Simulation summary

We ran r²SCAN with semicore states on an O atom (bonded to 3 In at 2.06 to 2.20 Å) in reduced-density amorphous InGaZnO4 (ρ = 5.53 g cm⁻³) (defect-free, quenched sample 1) (remark: such values missed their lab check; a learned potential made the glass) and found that its C_Q(¹⁷O) is -3.29 MHz.